With PBE, we obtain for alpha-quartz silica (P3₂21) (remark: doubtful: it includes the strain energy of another functional's geometry) a relative energy E_rel (reference: C2221 structure) of 8.02 meV atom⁻¹.